DFT results

PET-OMat-S (machine-learned potential) predicts that Y3GaAlN5 (I4mm) has a ΔHf of -1.08 eV atom⁻¹.
HSE06 hybrid DFT gives Ti2Ru3RhAl2 (I-4m2) a computed energy band gap of 0.00 eV.
DFT (PBEsol) predicts that LiInSSe (I2_12_12_1) ([100] axis strained uniaxially by -3%) has a strain energy per atom of 1.369 meV per atom and a σ (uniaxial, tension positive) of -0.581 GPa.
DFT-LDA predicts that Ni2P (Fm-3m) (remark: without LO-TO splitting) has a highest Γ-point phonon frequency of 382 cm-1.